First-principles data

Formula  Symmetry  Case  Functional  Remark  Result
gas-phase reaction SnCl3(OSiH3) → SnCl3 + OSiH3  -  -  CCSD(T)//PBE0-D3(BJ)  not checked against measurements  bond dissociation enthalpy at 298 K 383.2 kJ/mol
a-InGaZnO4 at a low density of 5.24 g/cm³  -  Ga atom (with a share of the trapped electrons; neighbours O at 1.90, 1.92 and 1.96 Å; nearest metal In at 2.70 Å; 2.69 Å from the defect) at interstitial H (charge -1; as a hydroxyl; nearest metals Zn at 2.4 Å, Zn at 2.4 Å, Ga at 2.7 Å, In at 3.0 Å and Zn at 3.4 Å)  HSE06 ΔSCF on r²SCAN geometries  not checked against measurements; a learned potential made the glass; metals trap two of the electrons, and in HSE06 such forms are almost never as stable as charge +1; includes a lasting rearrangement of the glass; without the cell's charged background, about 0.2 eV higher per unit of positive charge  core-level Ga 2p binding-energy shift (relative to its element's mean in the defect-free film) -0.47 eV
clean tungsten (110) surface  -  reaction Mo(cht)(CO)3 → Mo(cht)(CO)2* + CO* (Mo(cht)(CO)3 = tricarbonyl(cycloheptatriene)molybdenum) at a full inhibitor layer of acetylacetone (enol) (bound by Hacac → C5H7O2* + ½ H2; 2.7 per nm²), 1.48 nm² of surface per supercell  optB88-vdW//r²SCAN+rVV10  not checked against measurements; from a constrained structure, not a true saddle; other bonds change too; the top may be a constrained point on the way into the layer  transition-state energy (relative to the separated reactants) 1.54 eV; shift of the transition-state energy by the inhibitor (inhibited less uninhibited surface, each at its best site) 6.36 eV
Dy2 O3  Ia-3, cubic  fluorine in an interstitial position  DFT-HSE06  -  distance from the F atom to its nearest neighbour, Dy (charge 0) 2.33 Å; distance from the F atom to its nearest neighbour, Dy (charge -1) 2.33 Å
Si(100)-(2×1), with one H on each dimer atom  -  (2,4-dimethylpentadienyl)(ethylcyclopentadienyl)ruthenium adsorbed, 1.18 nm² cell, gas at 10 Pa  transition-state theory on rev-vdW-DF2//r²SCAN+rVV10  not checked against measurements; crowded by its periodic images  log10 of the equilibrium fractional coverage by the intact molecule, ignoring reactions (250 °C) -8.6
rock-salt TiN  Fm-3m  Ir on Ti's site  DFT-r2SCAN  not checked against measurements  relaxation volume 2.1 Å³; slope of the formation energy with tensile biaxial strain in the (001) plane -61 meV/%; slope of the formation energy with tensile strain under uniaxial stress along [100] -25 meV/%
gaseous Ga(allyl)3  -  name: tris(allyl)gallium  ωB97M-V without VV10//ωB97X-D3(BJ)  -  dipole moment 0.77 D
Al(CH3CH(CH2)CH3)2(hfac) adsorbed on Al-terminated θ-CuAl2(001)  -  hfac: hexafluoroacetylacetonate  detailed balance with unit sticking on rev-vdW-DF2  this method missed its lab check on binding energies  log10 of the desorption rate constant in s⁻¹ (200 °C) -8.0; log10 of the desorption rate constant in s⁻¹ (300 °C) -3.0; log10 of the desorption rate constant in s⁻¹ (400 °C) 0.5